First-principles data

Crystal & Space group & Method & Electrons per atom (filled shells, Y 4d) & Band centre from the Fermi level (filled shells, Y 4d) [eV] & Electrons per atom (filled shells, Ni 3d) & Band centre from the Fermi level (filled shells, Ni 3d) [eV] & Electrons per atom (filled shells, Rh 4d) & Band centre from the Fermi level (filled shells, Rh 4d) [eV] \\
\hline
Y2NiRh3Ge4 & P-4m2, No. 115 & r2SCAN & 2.0 & -2.59 & 8.8 & -2.09 & 8.4 & -2.96 \\